Q: What does r²SCAN give for monoclinic Rb5Tc2O6 (C2/c)?
A: The nearest-neighbour Tc–O distance is 1.85 Å and the nearest-neighbour Rb–O distance is 2.81 Å.

Q: What does r²SCAN give for YPt3Al2 (P63/mmc)?
A: The nearest-neighbour Pt–Al distance is 2.54 Å and the nearest-neighbour Y–Pt distance is 2.96 Å.

Q: What does r²SCAN give for cubic K4TlNp3O12 (Im-3m)?
A: The nearest-neighbour Np–O distance is 1.92 Å, the nearest-neighbour Tl–O distance is 2.38 Å and the nearest-neighbour K–O distance is 3.04 Å.

Task: estimate the r²SCAN result for tetragonal Sc5IrPd4 (P4/mmm).
Answer: nearest-neighbour Sc–Ir distance 2.80 Å and nearest-neighbour Sc–Pd distance 2.84 Å